Task: estimate the DFT-PBEsol result for HfWO₅ [No. 5] (at a pressure of 8 GPa).
Answer: lattice constant a 12.71 Å, lattice constant b 4.772 Å, lattice constant c 5.471 Å, density 9.176 g/cm³, mean distance to the nearest neighbour 1.886 Å and mean distance from the W site to its 6 nearest neighbours 1.928 Å

Q: What does DFT (LDA) give for ordered Mg₀.₅Zn₀.₅O [No. 156] (remark: doubtful: it includes the strain energy of another functional's geometry)?
A: The energy of formation is -2.55 eV per atom.

Task: estimate the rev-vdW-DF2 result for GePb₄C₅ [No. 160].
Answer: volume 16.9 Å³ per atom

Task: estimate the DFT (LDA) result for NiBrI [No. 160] (-2% (0001) biaxial strain).
Answer: largest spin moment on one atom 1.173 μB

Task: estimate the r²SCAN+rVV10 result for MnFe2Co [P3m1].
Answer: density of states within about 0.2 eV of the Fermi level 1.288 states/eV per atom and mean Fermi velocity 2.812 10⁵ m/s

Task: estimate the rigid-ion Morse (force field) result for TiSiO₄ [No. 3] (ε_[001] = +3%, uniaxial) (remark: without LO-TO splitting).
Answer: top optical phonon 1024 cm⁻¹

Task: estimate the DFT-r2SCAN result for Hg₃Se₂Te [No. 164].
Answer: density 9.725 g/cm³, mean distance to the nearest neighbour 2.908 Å, lattice constant a 4.138 Å, lattice constant c 10.22 Å and mean distance from the Hg site to its 6 nearest neighbours 2.935 Å

Task: estimate the WC result for cubic perovskite TlGeI₃ (remark: doubtful: the gap is so narrow that the bands may be inverted).
Answer: hole mass (harmonic mean over directions) 0.028 m_e